DFT results

crystal, space group, system, theory, result
PdPtZn6 intermetallic, Fmmm, -, r2SCAN, R at λ = 450 nm 61 %; R at λ = 550 nm 71 %; R at λ = 633 nm 75 %; R at λ = 650 nm 76 %
Ba2AuSn intermetallic, P4/mmm, 119Sn Mössbauer spectrum, r2SCAN, Sn Mössbauer isomer shift with respect to CaSnO3 or SnO2 2.28 mm/s; quadrupole splitting ΔE_Q of Sn 1.87 mm/s; electric field gradient V_zz at Sn -22.6 ×10²¹ V/m²; asymmetry parameter of the electric field gradient at Sn 0.00